Computed values

rev-vdW-DF2//r2SCAN+rVV10 predicts that the reaction O-H* + O-Zr(NMe2)3* → (O)2Zr(NMe2)2* + HNMe2 (later ligand exchange; following O-H* + Zr(NMe2)4 → O-Zr(NMe2)3* + HNMe2; the grafted Zr is bonded to one O and one OH of the surface) on (101) surface of α-cristobalite SiO$_2$ with 4.9 Q³ silanols per nm² (lateral cell size 1.63 nm²) (remark: r2SCAN+rVV10 missed its lab check on barriers; the starting surface has a lower form) has an energy barrier of 0.00 eV, a reverse activation energy relative to the adsorbed products of 1.05 eV and an overall kinetic barrier (largest E$_{later}$ − E$_{earlier}$ over all pairs of states, counting desorption) of 0.87 eV.

RPBE//r2SCAN+rVV10 gives the reaction Si-H* + Ti(OMe)4 → Si-Ti(OMe)3* + MeOH (ligand exchange on a hydrogen-ended surface) on Si(100)-2×1 fully terminated by H–Si–Si–H dimers (lateral cell size 1.18 nm²) (remark: not checked against measurements) an energy barrier relative to the adsorbed reactants of 1.25 eV, an E$_{TS}$ relative to the separated reactants of 1.75 eV, a reverse activation energy relative to the adsorbed products of 0.57 eV and an overall kinetic barrier (largest E$_{later}$ − E$_{earlier}$ over all pairs of states, counting desorption) of 1.75 eV.